First-principles data

the Σ61 (954)[-111] symmetric tilt grain boundary in fcc Cu was studied in DFT-r2SCAN (remark: this method missed its lab check; a lower structure may exist), where its γGB equals 0.884 J m⁻² and its excess volume per area, ΔV/A equals 0.22 Å.
Within RPBE, the (40-43)[1-210] symmetric tilt grain boundary in hcp Ru (remark: the same calculation in r2SCAN missed its lab check) is found to have a γGB of 1.611 J m⁻².
the Σ3 (552)/(112)[1-10] asymmetric tilt grain boundary in bcc W was studied in DFT-PBEsol (remark: the same calculation in r2SCAN missed its lab check), where its γGB equals 2.316 J m⁻².
Within DFT-r2SCAN, the Σ15 (5-12)[11-2] symmetric tilt grain boundary in fcc Al (remark: this method missed its lab check) is found to have a γGB of 0.623 J m⁻² and a GB excess volume per unit area of 0.48 Å.
Within DFT-PBEsol, fcc rhodium bicrystal with a Σ3 [1-10] asymmetric tilt boundary joining (77-5) and (-1 -1 11) planes (remark: the same calculation in r2SCAN missed its lab check) is found to have a γGB of 1.362 J m⁻².
Within DFT-PBEsol, the Σ85 (11 7 0)[001] symmetric tilt grain boundary in bcc Mo (remark: the same calculation in r2SCAN missed its lab check) is found to have a γGB of 1.965 J m⁻².
the asymmetric 48.9° grain boundary (1 -4 0)/(-10 -2 7) (Σ51) in fcc Ir was studied in RPBE (remark: not checked against measurements), where its γGB equals 1.74 J m⁻².